Calculated properties

- Ga4TeSeS2, sheet, +1% biaxial strain in its plane: r2SCAN+D3(BJ) (remark: doubtful) conduction band minimum below the vacuum level 4.07 eV
- Sb2Ge3O9, 2D sheet, +1.5% uniaxial strain in its plane, at right angles to a shortest lattice vector, other dimensions held: PBEsol conduction band minimum below the vacuum level 2.38 eV
- Si4Ge2As3P3, 2D sheet: PBEsol (remark: doubtful) conduction band minimum below the vacuum level 3.92 eV
- InScSTe2, sheet: PBE (remark: doubtful) conduction band minimum below the vacuum level 4.61 eV
- antimony sulfide, 2D sheet: PBE conduction band minimum below the vacuum level 5.20 eV
- molybdenum diselenide, 2D sheet: PBE conduction band minimum below the vacuum level 3.93 eV
- TiSSe, 2D sheet: PBE (remark: doubtful) conduction band minimum below the vacuum level 5.71 eV
- ZrHf4S10, 2D sheet, +2% uniaxial strain in its plane, at right angles to a shortest lattice vector: LDA conduction band minimum below the vacuum level 5.44 eV
- GeAsSe, 2D sheet, +2% uniaxial strain in its plane, at right angles to a shortest lattice vector, other dimensions held: PBEsol conduction band minimum below the vacuum level 4.06 eV
- Ta2W2Se3STe4, sheet: PBE conduction band minimum below the vacuum level 4.93 eV
- Mo2SSe3, 2D sheet: PBE+rVV10L (remark: doubtful) conduction band minimum below the vacuum level 3.71 eV
- BiSbSe3, 2D sheet, -2% uniaxial strain along a shortest lattice vector: r2SCAN+D3(BJ) (remark: doubtful) conduction band minimum below the vacuum level 4.91 eV
- WSTe, sheet: PW91+SOC (remark: doubtful) conduction band minimum below the vacuum level 3.19 eV
- PbCdBr4, sheet, -0.5% biaxial strain in its plane: PBEsol conduction band minimum below the vacuum level 3.72 eV
- Ba3ICl5, sheet: r²SCAN (remark: doubtful) conduction band minimum below the vacuum level 1.88 eV
- ZrHfO3Te, 2D sheet, +1% uniaxial strain along a shortest lattice vector: PBE (remark: doubtful) conduction band minimum below the vacuum level 4.21 eV
- In4Se3S, 2D sheet, +4% biaxial strain in its plane: HSE06@PBE (remark: doubtful) conduction band minimum below the vacuum level 4.82 eV
- hafnium diselenide, 2D sheet: r²SCAN conduction band minimum below the vacuum level 4.90 eV
- GeBi2Te4, sheet: r²SCAN (remark: doubtful) conduction band minimum below the vacuum level 4.62 eV
- MoWTe4, 2D sheet, +0.8% biaxial strain in its plane: r²SCAN conduction band minimum below the vacuum level 3.95 eV
- GaSe, sheet: PBE+D3 conduction band minimum below the vacuum level 3.92 eV
- lead monoxide, 2D sheet: HSE06 conduction band minimum below the vacuum level 1.78 eV
- MnP2GeSe6, 2D sheet: PBE conduction band minimum below the vacuum level 4.36 eV
- cadmium selenide, 2D sheet: HSEsol (remark: doubtful) conduction band minimum below the vacuum level 3.88 eV